| formula | case | method | remark | result |
|---|---|---|---|---|
| Ir_Ti in a-TiSi | avg. over sites | RPBE on r2SCAN geometries | not checked against measurements; a learned potential made the glass; some hops differ from the host atom's; sites were chosen for an easy hop of the host's atom | binding energy to a neighbouring Ti vacancy (positive if they attract) -0.38 eV; activation energy of the vacancy hop relative to Ti's own (barrier difference less binding) 0.17 eV |
| Pd on Ti's site in amorphous Ti42Si8N50 | mean over sites | PBEsol on r2SCAN geometries | not checked against measurements; a learned potential made the glass; some hops differ from the host atom's; only 2 sites gave a value; sites were chosen for an easy hop of the host's atom | binding energy to a neighbouring Ti vacancy (positive if they attract) -0.16 eV |
| Y_Ti in a-Ti42Si8N50 | avg. over sites | r²SCAN | not checked against measurements; a learned potential made the glass; some hops differ from the host atom's; sites were chosen for an easy hop of the host's atom | binding energy to a neighbouring Ti vacancy (positive if they attract) 0.26 eV |
| Na_Ti in a-Ti42C17N41 | avg. over sites | r²SCAN | not checked against measurements; a learned potential made the glass; only 1 site gave a value; sites were chosen for an easy hop of the host's atom | binding energy to a neighbouring Ti vacancy (positive if they attract) -0.23 eV |